{"compound": "tetragonal HfSiC2", "space_group": "No. 115", "method": "DFT (PBEsol)", "shear modulus (Hill average) [GPa]": 38.75, "Young's modulus (Hill average) [GPa]": 108.3, "elastic constant C11 [GPa]": 324.7, "elastic constant C12 [GPa]": 62.77, "elastic constant C13 [GPa]": 132.2, "elastic constant C33 [GPa]": 280.8}
{"compound": "double perovskite AgCs2AsBr6", "method": "PET-OMAD-S (machine-learned potential)", "shear modulus (Hill average) [GPa]": 10.09, "Young's modulus (Hill average) [GPa]": 26.91, "elastic constant C11 [GPa]": 44.05, "elastic constant C12 [GPa]": 18.34, "elastic constant C44 [GPa]": 8.58, "Poisson's ratio (Hill average)": 0.333}
{"compound": "A-lanthanum oxide", "method": "PET-OMAD-S (machine-learned potential)", "remark": "doubtful: it relaxed to a cell whose proportions differ from the given one's by over 8%", "shear modulus (Hill average) [GPa]": 94.08, "Young's modulus (Hill average) [GPa]": 233.0, "elastic constant C11 [GPa]": 346.3, "elastic constant C12 [GPa]": 69.09, "elastic constant C13 [GPa]": 91.69, "elastic constant C33 [GPa]": 184.6}
{"compound": "trigonal Al2NP", "space_group": "No. 156", "method": "DFT (PBE)", "shear modulus (Hill average) [GPa]": 58.00, "Young's modulus (Hill average) [GPa]": 148.2, "elastic constant C11 [GPa]": 182.7, "elastic constant C12 [GPa]": 73.05, "elastic constant C13 [GPa]": 62.46, "elastic constant C33 [GPa]": 243.5}
{"compound": "tetragonal AlIn2PSb2", "space_group": "No. 119", "method": "DFT (PBEsol)", "shear modulus (Hill average) [GPa]": 26.39, "Young's modulus (Hill average) [GPa]": 67.88, "elastic constant C11 [GPa]": 94.01, "elastic constant C12 [GPa]": 23.89, "elastic constant C13 [GPa]": 40.70}
{"compound": "rhombohedral ZrHf2B6", "space_group": "No. 166", "method": "PET-OMAD-S (machine-learned potential)", "shear modulus (Hill average) [GPa]": 207.5, "Young's modulus (Hill average) [GPa]": 477.5, "highest zone-centre vibration of the computed cell [cm⁻¹]": 756.4, "energy of mixing from HfB2 and ZrB2 in the P6/mmm structure [meV/atom]": -0.250, "Poisson's ratio (Hill average)": 0.151, "longitudinal speed of sound in a polycrystal [km/s]": 7.252}
{"compound": "trigonal ZnCdMgS3", "space_group": "No. 156", "method": "PET-OMAD-S (machine-learned potential)", "shear modulus (Hill average) [GPa]": 20.20, "Young's modulus (Hill average) [GPa]": 54.67, "elastic constant C11 [GPa]": 92.55, "elastic constant C12 [GPa]": 45.82, "elastic constant C13 [GPa]": 43.35, "elastic constant C33 [GPa]": 110.2}
{"compound": "orthorhombic Al3P2N", "space_group": "No. 36", "method": "PET-OMAD-S (machine-learned potential)", "shear modulus (Hill average) [GPa]": 52.94, "Young's modulus (Hill average) [GPa]": 136.9, "highest zone-centre vibration of the computed cell [cm⁻¹]": 623.6, "energy of mixing from AlN and AlP in the P63mc structure [meV/atom]": 95.23, "Poisson's ratio (Hill average)": 0.293, "Vickers hardness (empirical estimate) [GPa]": 7.994}
{"compound": "hexagonal potassium antimonide", "method": "DFT (PBEsol)", "shear modulus (Hill average) [GPa]": 6.81, "Young's modulus (Hill average) [GPa]": 17.40, "elastic constant C11 [GPa]": 24.78, "elastic constant C12 [GPa]": 11.49, "elastic constant C13 [GPa]": 3.89}
{"compound": "La3CdHg2", "space_group": "P-3m1", "method": "PET-MAD-S 1.6 (machine-learned potential)", "shear modulus (Hill average) [GPa]": 9.96, "Young's modulus (Hill average) [GPa]": 28.03, "highest zone-centre vibration of the computed cell [cm⁻¹]": 100.2, "energy of mixing from LaCd and LaHg in the Pm-3m structure [meV/atom]": -7.284, "Poisson's ratio (Hill average)": 0.407, "longitudinal speed of sound in a polycrystal [km/s]": 2.717}
{"compound": "CsRbF2", "space_group": "P4/mmm", "method": "PET-OMAD-S (machine-learned potential)", "shear modulus (Hill average) [GPa]": 12.66, "Young's modulus (Hill average) [GPa]": 32.73, "highest zone-centre vibration of the computed cell [cm⁻¹]": 174.2, "energy of mixing from CsF and RbF in the Fm-3m structure [meV/atom]": 12.66, "Poisson's ratio (Hill average)": 0.293, "longitudinal speed of sound in a polycrystal [km/s]": 3.145}
{"compound": "TaNbC2", "space_group": "P4/mmm", "method": "MACE-MPA-0 (machine-learned potential)", "shear modulus (Hill average) [GPa]": 199.2, "Young's modulus (Hill average) [GPa]": 504.9, "elastic constant C11 [GPa]": 617.5, "elastic constant C12 [GPa]": 288.1, "elastic constant C13 [GPa]": 185.2, "elastic constant C33 [GPa]": 707.6}
{"compound": "orthorhombic silicon carbide (SiC)", "space_group": "No. 44", "method": "DFT (PBEsol)", "shear modulus (Hill average) [GPa]": 130.6, "Young's modulus (Hill average) [GPa]": 319.0, "Poisson's ratio (Hill average)": 0.222, "longitudinal speed of sound in a polycrystal [km/s]": 11.11, "transverse speed of sound in a polycrystal [km/s]": 6.646, "elastic Debye temperature [K]": 976.9, "expt.": "SiC (3C, F-43m): Debye temperature = 1200 K (quoted as acoustic-phonon Debye temperature, approximate); SiC (phase not stated): shear modulus = 168.3 GPa (298 K, sample density 3.128 g/cm3), Young's modulus = 470 GPa (whisker), Poisson's ratio = 0.17 (single crystal), longitudinal speed of sound = 12200 m/s (ceramic, density 3.1 g/cm3, acoustic microscopy pulse echo), transverse speed of sound = 7600 m/s, or 7.6 km/s (ceramic, 1.8% porosity)"}
{"compound": "tetragonal GaIn2N3", "space_group": "No. 119", "method": "DFT (PBEsol)", "shear modulus (Hill average) [GPa]": 64.90, "Young's modulus (Hill average) [GPa]": 170.0, "elastic constant C11 [GPa]": 256.9, "elastic constant C12 [GPa]": 62.85, "elastic constant C13 [GPa]": 124.9, "elastic constant C33 [GPa]": 202.8}
{"compound": "hexagonal Ta3VN4", "space_group": "No. 187", "method": "DFT (PBEsol)", "shear modulus (Hill average) [GPa]": 253.3, "Young's modulus (Hill average) [GPa]": 613.6, "elastic constant C11 [GPa]": 658.6, "elastic constant C12 [GPa]": 203.9, "elastic constant C13 [GPa]": 152.8, "elastic constant C33 [GPa]": 865.6}
{"compound": "trigonal ordered In0.5Sc0.5N", "space_group": "No. 156", "method": "PET-OMat-S (machine-learned potential)", "shear modulus (Hill average) [GPa]": 50.10, "Young's modulus (Hill average) [GPa]": 133.0, "elastic constant C11 [GPa]": 211.4, "elastic constant C12 [GPa]": 105.2, "elastic constant C13 [GPa]": 90.93, "elastic constant C33 [GPa]": 166.7}